Calculated properties

ωB97M-V//r2SCAN+rVV10 predicts that the reaction O-Zr(NMe2)3* + H2O + H2O → O-Zr(NMe2)2(OH)* + HNMe2 + H2O (co-reactant's ligand exchange; following O-H* + Zr(NMe2)4 → O-Zr(NMe2)3* + HNMe2; the grafted Zr is bonded to one O and one OH of the surface) on SiO2(101) surface (α-cristobalite) bearing 4.9 OH/nm² as single silanols (1.63 nm² supercell) (remark: r2SCAN+rVV10 missed its lab check on barriers; a barrierless path may exist) has an energy barrier measured from the adsorbed state of 0.36 eV, an apparent activation energy (TS relative to the separated reactants) of -0.96 eV, an Eb,rev referenced to the adsorbed products of 0.77 eV and an energetic span δE, max(Ej − Ei) with state j after state i, desorption included of 1.11 eV.

HSE06-D3(BJ)//r2SCAN+rVV10 with a ωB97M-V cluster correction gives the reaction Cl* + H* → HCl(g) (recombinative desorption) at the two atoms of one dimer (Si-Cl and Si-H) on otherwise H-terminated Si(001)-2×1 with +1.5% in-plane strain (2.44 nm² supercell) (remark: r2SCAN+rVV10 missed its lab check on barriers; a bare dimer is flat rather than buckled in some state; no saddle was found; on this stretched face a flat dimer may be lower) an energy barrier of 3.12 eV.